Computed values

formula	space group	system	functional	result
In2NP	P3m1	+1.6% (10-10) biaxial strain	LDA	calculated electronic band gap 0.00 eV
W3MoO12	Amm2	-2% uniaxial strain along [100]	PBEsol	distance from O to its farthest first-shell neighbor 1.895 angstrom; ⟨ε_⊥⟩ 0.753 %